1. Al7 N8 Sc1 (Cm, no. 8), Oᵢ defect, alloy with an ordered atomic arrangement: DD-RSH-CAM minimum O–N interatomic distance in charge state +2 1.23 Å, minimum O–N interatomic distance in charge state +1 1.35 Å, minimum O–N interatomic distance in charge state 0 1.45 Å, minimum O–Al interatomic distance in charge state -2 1.81 Å
2. orthorhombic tritantalum pentanitride, Oᵢ defect: DD-RSH-CAM minimum O–N interatomic distance in charge state 0 1.50 Å, minimum O–Ta interatomic distance in charge state -2 1.94 Å
3. Al7 In1 N8 (Cm, no. 8), Oᵢ defect, alloy with an ordered atomic arrangement: DFT (r2SCAN) minimum O–N interatomic distance in charge state +1 1.39 Å, minimum O–N interatomic distance in charge state 0 1.49 Å, minimum O–Al interatomic distance in charge state -2 1.79 Å